At the r2SCAN+rVV10 level, Sr₃Zr₂RuO₉ [P4/mmm] shows a density of states within about 0.4 eV of the Fermi level of 0.137 states/eV per atom, a spin polarisation near the Fermi level of -77.73 % and a largest spin moment on one atom of 1.592 μB.